Crystal	Space group	Case	Theory	Remark	Phonon thermal conductivity at 200 K [W/(m·K)]	Phonon thermal conductivity at 400 K [W/(m·K)]	Phonon thermal conductivity at 600 K [W/(m·K)]
cubic diamond (C)	-	Li_i, uncharged, spin moment 1 μB per defect, 1e20 defects per cm³	HSE06 (partly with r²SCAN force constants) + T-matrix and Boltzmann transport	the same calculation in r2SCAN missed its lab check; leaves out scattering by the defect's spin or reorientation; from a small supercell, whose images affect the defect strongly	2550	795	578
zinc-blende InAs	F-43m	H_As, uncharged, H shifted off its lattice site, akin to an interstitial next to a vacancy, 1E20 defects per cm³	PBEsol (partly with r²SCAN force constants) + T-matrix and Boltzmann transport	the same calculation in r2SCAN missed its lab check; from a small supercell, whose images affect the defect strongly; the host's gap nearly or wholly closes in this functional; rough, as a distortion around the defect is nearly unstable	11.4	6.78	4.84